Calculations on LiZnP (lithium zinc phosphide) [#186] with PBEsol yield an E_form of -0.5 eV/atom.
Calculations on Li7Cr2O6F3 [#12] with r²SCAN yield an E_form of -2.6 eV/atom.
Calculations on Y2SnCl2 [#166] with r²SCAN+rVV10 yield an E_form of -1.8 eV/atom.
With r²SCAN, we obtain for HgIn3 [#166] an E_form of 0.0 eV/atom.